| crystal | symmetry | case | method | remark | E_f [eV per atom] |
|---|---|---|---|---|---|
| trigonal CoPdNiSi6 | P3m1, No. 156 | - | GGA-PBEsol | - | -0.45 |
| TiSn2S4Se2 | P-3m1 | - | PET-OMat-S (machine-learned potential) | doubtful: it includes the strain energy of another functional's geometry | -0.61 |
| monoclinic PtTaS2Se2 | C2/m, No. 12 | - | rev-vdW-DF2 | - | -0.60 |
| tetragonal SrZn4Ge3 | P4/mmm, No. 123 | - | MACE-MPA-0 (machine-learned potential) | - | -0.22 |
| rhombohedral CoNiGe2Si2 | R3m, No. 160 | - | HSE | doubtful: it includes the strain energy of another functional's geometry | -0.21 |
| CaAg6Ga2 | P4/mmm | - | HSE | - | -0.15 |
| rhombohedral SrCa3Pt2Pd | R-3m, No. 166 | R-3m-type order, 50% pairs of dissimilar atoms | HSE | doubtful: it includes the strain energy of another functional's geometry | -0.80 |
| hexagonal ScIrAl | P-62m, No. 189 | - | PET-OMat-S (machine-learned potential) | doubtful: it relaxed to a cell whose proportions differ from the given one's by over 8% | -0.93 |
| orthorhombic KAsSe3 | Immm, No. 71 | - | r²SCAN | - | -0.50 |
| Ti4InCN2 | P-6m2 | - | r²SCAN | - | -1.30 |
| tetragonal VNi | P4/mmm, No. 123 | - | RPA@PBEsol | doubtful: it includes the strain energy of another functional's geometry | -0.15 |
| cubic HfAg4Zn | F-43m, No. 216 | - | r²SCAN | - | 0.20 |
| orthorhombic Mg2La3LuO8 | Amm2, No. 38 | - | LAK | doubtful: it includes the strain energy of another functional's geometry | -3.47 |
| Mg2SiGeO6 | C2/m | - | MACE-MPA-0 (machine-learned potential) | - | -2.41 |
| monoclinic Ti6VAl5 | P2/m, No. 10 | - | r2SCAN-L | doubtful: it includes the strain energy of another functional's geometry | -0.36 |
| rhombohedral ordered Zn0.5Hg0.5S0.25Se0.75 | R3m, No. 160 | - | GGA-PBEsol | - | -0.41 |
| trigonal Hf3PtS8 | P-3m1, No. 164 | - | rSCAN | doubtful: it includes the strain energy of another functional's geometry | -1.48 |
| monoclinic LiSnCl3 | Pm, No. 6 | - | SevenNet-l3i5 (machine-learned potential) | - | -1.36 |
| Ag2Ni | P-3m1 | - | HSE | doubtful: it includes the strain energy of another functional's geometry | 0.29 |
| trigonal PbCd2SSe2 | P3m1, No. 156 | - | PET-OMat-S (machine-learned potential) | - | -0.50 |
| MgGe2O5 | P-1 | - | SCAN | doubtful: it includes the strain energy of another functional's geometry | -2.16 |
| SrCaNI | P-6m2 | - | HSE | - | -1.22 |
| Ba6Bi3N2 | I4/mmm | - | GGA-PBEsol | - | -0.67 |
| orthorhombic Y2Cu2Al | Cmmm, No. 65 | - | AM05 | doubtful: it includes the strain energy of another functional's geometry | -0.32 |
| hexagonal InNi5 | P-62m, No. 189 | - | GGA-PBEsol | - | -0.02 |
| MgHg3Se3Te | Amm2 | - | r²SCAN | - | -0.50 |
| cubic CaLaAuGa | P-43m, No. 215 | - | r²SCAN | - | -0.69 |
| hexagonal Sb3Te4 | P63/m, No. 176 | - | rMS-RPBEl | doubtful: it includes the strain energy of another functional's geometry | 0.05 |
| orthorhombic CaLaGaPb | Amm2, No. 38 | - | HSE | - | -0.65 |
| Ti3W2Rh | I4/mmm | I4/mmm order with 67% unlike pairs | OFR2 | doubtful: it includes the strain energy of another functional's geometry | -0.26 |
| hexagonal PtCoAl | P63/mmc, No. 194 | - | GGA-PBEsol | - | -0.50 |
| monoclinic La2NiCu | P21/m, No. 11 | - | SevenNet-0 (machine-learned potential) | doubtful: it relaxed to a cell whose proportions differ from the given one's by over 8% | -0.26 |